Simulation summary

r2SCAN meta-GGA run on La2Pd2Sn (space group P4/mbm, no. 127) finished: atomic volume = 25 Å³/atom
DFT (PBE) run on Li7Sb2 (space group P-3m1, no. 164) finished: atomic volume = 18 Å³/atom
r2SCAN meta-GGA run on AsGdPd (space group R3m, no. 160) (remark: the magnetic order is undecided) finished: maximum on-site magnetic moment = 7.04 μ_B, μ_0M = 0.00 T, magnitude of the spin polarization at the Fermi level = 0.0 %, E(lowest non-FM order) − E(FM) = -2 meV per magnetic atom
HSE06 hybrid DFT run on Hf5Se12Sn2 (space group C2/m, no. 12) finished: computed smallest direct gap = 1.35 eV
r2SCAN+U run on CsF4Ni (space group P4/mmm, no. 123) finished: mass density = 4.76 g/cc, E_hull (compound itself excluded from the hull) = 66 meV/atom, DOS at the Fermi level = 0.09 per eV per atom
r2SCAN meta-GGA run on HgK2SnTe4 (space group I-42m, no. 121) finished: mass density = 5.36 g/cc, E_hull (compound itself excluded from the hull) = -15 meV/atom, cohesive energy = 2.51 eV atom⁻¹
rev-vdW-DF2 run on YOBr (space group Pmmn) finished: net magnetic moment μ = 0.0 μB per atom
HSE06 hybrid DFT run on PtSbTm (space group F-43m, no. 216) (remark: 4f levels left out) finished: computed smallest direct gap = 0.67 eV
r2SCAN meta-GGA run on PRhSe (space group Pca2_1, no. 29), no spin finished: formation energy from the elements = -0.8 eV atom⁻¹
r2SCAN meta-GGA run on CuKS2Zn (space group I-4m2, no. 119) finished: atomic volume = 20 Å³/atom
r2SCAN meta-GGA run on GeO6Sr2Ti (space group P4/mmm, no. 123) finished: formation energy from the elements = -3.0 eV atom⁻¹
r2SCAN meta-GGA run on CuNbN2 (space group R-3m) finished: mass density = 6.18 g/cc, E_hull (compound itself excluded from the hull) = 137 meV/atom, cohesive energy = 5.56 eV atom⁻¹
r2SCAN meta-GGA run on LiAlSi3O8 (space group P-4) finished: mass density = 2.50 g/cc, E_hull (compound itself excluded from the hull) = 48 meV/atom, cohesive energy = 6.21 eV atom⁻¹; vs observed: LiAlSi3O8 (phase not stated): density = 2.41 g/cm³
r2SCAN+U run on FeMoO5P (space group P4_122, no. 91) finished: formation energy from the elements = -2.1 eV atom⁻¹
HSE06 hybrid DFT run on CMn2N2S (space group P-6m2, no. 187) finished: computed smallest direct gap = 3.16 eV
DFT (PBE) run on NaMn2O4 (space group R3m) finished: maximum on-site magnetic moment = 3.03 μ_B, μ_0M = 0.28 T, magnitude of the spin polarization at the Fermi level = 100 %, E(lowest non-FM order) − E(FM) = -14.9 meV per magnetic atom